crystal  symmetry  system  method  remark  transverse orbital magnetoresistance Δρ/ρ (averaged over three axes, with field times mean free path at 100 T nm) [%]  transverse orbital magnetoresistance Δρ/ρ (averaged over three axes, with field times mean free path at 1000 T nm) [%]  longitudinal orbital magnetoresistance Δρ/ρ (averaged over three axes, with field times mean free path at 100 T nm) [%]  longitudinal orbital magnetoresistance Δρ/ρ (averaged over three axes, with field times mean free path at 1000 T nm) [%]
fluorite-type ScH2  Fm-3m  r2SCAN structure  HSE06 + Boltzmann transport with a constant mean free path  not checked against measurements  0.048  4.2  0.055  4.7